Computed values

Au10CaSr (space group Pmmm) by DFT-r2SCAN → reflectance at 450 nm 49 %, reflectance at 550 nm 59 %, reflectance at 633 nm 66 %, reflectance at 650 nm 64 %
In3PdCa2 (space group P6_3/mmc) by DFT-r2SCAN → reflectance at 450 nm 54 %, reflectance at 550 nm 58 %, reflectance at 633 nm 58 %, reflectance at 650 nm 60 %
BiAuPt (space group F-43m) by DFT-r2SCAN → reflectance at 450 nm 59 %, reflectance at 550 nm 53 %, reflectance at 633 nm 51 %, reflectance at 650 nm 51 %
Sn2Ni2Sr (space group P4/nmm) by DFT-r2SCAN → reflectance at 450 nm 41 %, reflectance at 550 nm 47 %, reflectance at 633 nm 59 %, reflectance at 650 nm 60 %
InSc3S (space group Pm-3m) by DFT-r2SCAN → reflectance at 450 nm 49 %, reflectance at 550 nm 56 %, reflectance at 633 nm 58 %, reflectance at 650 nm 59 %
ScNiPdSn (space group F-43m) by DFT-r2SCAN → reflectance at 450 nm 40 %, reflectance at 550 nm 40 %, reflectance at 633 nm 52 %, reflectance at 650 nm 54 %
YbCdSn (space group P-62m) by DFT-r2SCAN → reflectance at 450 nm 58 %, reflectance at 550 nm 60 %, reflectance at 633 nm 58 %, reflectance at 650 nm 59 %
Al3Ru2La2 (space group C2/m) by DFT-r2SCAN → reflectance at 450 nm 52 %, reflectance at 550 nm 53 %, reflectance at 633 nm 57 %, reflectance at 650 nm 57 %